According to rev-vdW-DF2, the reaction Al(N(CH3)2)(C2H5)* → Al(C2H5)* + N(CH3)2* on Al-terminated D023-ZrAl3(110) has a r(Al···N) of the scissile bond in the transition structure of 3.10 Å, a ν‡ (magnitude of the imaginary frequency, fixed slab) of 113 cm⁻¹, a net Bader charge on the adsorbate in the activated complex of -0.81 e and a zero-point energy contribution to the forward activation barrier of -0.04 eV.